DFT results

Within r2SCAN+rVV10, tetragonal Li3PS4 in I-42m is found to have a density of 1.94 g/cm³, an energy above competing phases of 9 meV/atom and a cohesive energy of 3.65 eV/atom.
orthorhombic Ag2SiO3 in P2_12_12_1 was studied in r2SCAN, without spin-orbit coupling, over all directions, where its mean electron effective mass equals 0.51 m_e.